{"compound": "Sc2N", "space_group": "P63mc", "system": "+3.6% biaxial strain in the (11-20) plane", "method": "HSE06 hybrid DFT", "average volume per atom [Å^3/atom]": 16.9}
{"compound": "Ba2CdH6", "space_group": "Fm-3m", "method": "r2SCAN meta-GGA", "average volume per atom [Å^3/atom]": 15.2}